Computed values

| Compound | Space group | Case | Theory | Remark | Result |
|---|---|---|---|---|---|
| (Si, Sn):ZrO2, antipolar orthorhombic Pbca, Si/(all cations) = 6.25%, Sn/(all cations) = 6.25% | - | stress-free, Zr28Si2Sn2O64 SQS supercell, one configuration | DFT-PBEsol | not checked against measurements | computed band gap (counting any defect levels) 3.38 eV |
| indium zinc oxide (amorphous, 2 In per 1 Zn) | - | In atom (neighbours O at 2.04, 2.12, 2.14 and 2.36 Å; H at 1.81 Å; nearest metal In at 3.09 Å; 1.81 Å from the defect) at an O vacancy holding one H (charge +1; as H on metal; the missing O was bonded to 3 In; nearest metals In at 2.0 Å, In at 2.3 Å, In at 2.4 Å, In at 3.1 Å and In at 3.2 Å) | DFT (r2SCAN) | such values missed their lab check, which had only other elements; a learned potential made the glass; the structure isn't a minimum in HSE06 | quadrupole coupling C_Q of ¹¹⁵In -181 MHz; field-gradient asymmetry η 0.63 |
| gallium phosphide | - | substitutional Hf impurity at the Ga site, q = +1 | DFT (r2SCAN) | - | Bader charge of P (mean over 4 atoms 2.5 Å from the defect's centre) -1.02 e; Bader charge of Ga (mean over 12 atoms 3.9 Å from the defect's centre) 0.80 e; Bader charge of P (one atom 4.5 Å from the defect's centre) -0.80 e |
| cubic Sc2O3 | Ia-3 | Zr on Sc's site next to Zr on Sc's site, charge -2, on the Sc site with 6 O at 2.08 to 2.16 Å, atom: O with 2 Sc at 2.01 to 2.15 Å and 2 Zr at 2.04 to 2.14 Å, 2.0 Å from the defect | DFT (r2SCAN) | - | Bader charge of O (ground state) -1.39 e; change in the Bader charge of O (from the perfect crystal) -0.01 e |
| Al(N(CH3)2)3 adsorbed on Al/Sc-terminated Al3Sc(111) precovered with 5.4 I per nm² | - | A = 2.03 nm² | r2SCAN+rVV10//rev-vdW-DF2 | a rough estimate, and no saddle | energy to press the molecule through the layer, relative to the gas 0.24 eV |
| tetragonal hafnium silicate | #141 | substitutional B impurity at the Si site paired with an O vacancy, charge 0, spin 1/2, about Cs symmetry, nucleus: Hf with 7 O at 2.10 to 2.26 Å, with the most spin | PBEsol on HSE06 geometries | hardly checked against measurements for such a metal; the orbital term is left out, and may be large; the isotropic part lacks core polarization | isotropic ¹⁷⁷Hf hyperfine coupling a 178 MHz; axial ¹⁷⁷Hf hyperfine coupling b (A∥ = a + 2b) 14.4 MHz |
| HfO2 in the polar orthorhombic Pca2_1 structure with Ca replacing 3.12% of the cations and O vacancies on 1.56% (compensating) and 3.12% (uncompensated) of the O sites | - | zero stress, single Hf31CaO61 SQS, homogeneous polarization switching via the tetragonal phase | r2SCAN+rVV10 | - | volume per cation site (at the transition state) 33.19 Å³; computed band gap (at the transition state) 1.79 eV |
| Si–F bond cleavage in Si(OH)3-F by OH⁻ in aqueous solution | - | microsolvated by 6 extra waters, 1 mol/L etchant, associative route | PBE0-D3(BJ)/SMD//B3LYP-D4 | this method missed its lab check | Gibbs energy of the reactant complex relative to the separated reactants (25 °C) -34.2 kJ/mol; Gibbs energy of the first transition state relative to the separated reactants (Si-O forms and H transfer, 25 °C) 25.6 kJ/mol; Gibbs energy of the intermediate relative to the separated reactants (adduct, 25 °C) -18.7 kJ/mol; Gibbs energy of the second transition state relative to the separated reactants (Si-F breaks, 25 °C) 2.2 kJ/mol; Gibbs energy of the product complex relative to the separated reactants (25 °C) -46.8 kJ/mol |
| amorphous In-Ga-Zn oxide (In:Ga:Zn = 2:3:1) | - | Ga atom (bonded to 4 O; 3.54 Å from the defect) at an O vacancy holding one H (charge -1; as H on metal; the missing O was bonded to 1 In and 2 Ga; nearest metals Ga at 1.7 Å, In at 1.8 Å, Ga at 2.1 Å, Ga at 3.0 Å and Ga at 3.5 Å) | DFT (r2SCAN) | not checked against measurements; a learned potential made the glass; the structure isn't a minimum in HSE06; metals trap two of the electrons, and in HSE06 such forms are almost never as stable as charge +1; includes a lasting rearrangement of the glass; without the cell's charged background, about 0.2 eV higher per unit of positive charge; with the core hole its sign may differ | initial-state Ga 1s binding-energy shift (relative to its element's mean in the defect-free film) 0.15 eV; initial-state Ga 1s binding-energy shift (relative to the same atom without the defect) -0.18 eV |
| indium gallium oxide (amorphous, 1 In per 1 Ga) | - | O atom (neighbours Ga at 1.83 Å (which has 4 O), Ga at 1.90 Å (4 O), In at 2.13 Å (6 O)), melt-quench model no. 6, without defects | r2SCAN ΔSCF | not checked against measurements; a learned potential made the glass | core-level O 1s binding-energy shift (relative to its element's mean in the defect-free film) 0.14 eV |
| bare, unpassivated (10-10) GaN | - | C atom (in C5HF6O2; bonded to O and 2 C) of reacted hexafluoroacetylacetone (enol) (split into C5HF6O2 (on Ga and N) and H (on N)), adsorbed at a surface density of 1.01 × 10¹⁴ per cm² | PBEsol ΔSCF on r2SCAN+rVV10 geometries | its lab check passed, but had no case like this; other products may be lower | core-level C 1s binding energy (from the vacuum level of the adsorbate-free surface, calibrated to one measured line) 291.77 eV |
| splitting of surface-bound SiFI2 into surface-bound SiI2 and one fluorine adatom on the molybdenum/silicon-terminated (110) face of tetragonal MoSi2 | - | - | harmonic transition-state theory on RPBE//rev-vdW-DF2 | - | log10 of the forward rate constant in s⁻¹ (200 °C) -1.3; log10 of the forward rate constant in s⁻¹ (300 °C) 1.2; log10 of the forward rate constant in s⁻¹ (400 °C) 2.9; log10 of the backward rate constant in s⁻¹ (300 °C, per site at unit coverages) 7.6 |